Computed values

Crystal  Theory  Remark  Segregation energy from its most stable site in bulk Ir (negative if bound) [eV]
diffusion of Cu along the fcc Ir Σ5 (310)[001] symmetric tilt GB  DFT-PBEsol  the same calculation in r2SCAN missed its lab check  -0.23